Computed values

## lanthanum-doped ZrO2 in the polar Pca2_1 phase, La on 6.25% of cation sites with compensating V_O on 1.56% of O sites, clamped to the polar phase's (111) plane at +2% biaxial strain, in its own lowest orientation, one quasi-random Zr30La2O63 cell
HSE06 on r2SCAN+rVV10 geometries results
remark: not checked against measurements
calculated E_gap (counting any defect levels): 4.94 eV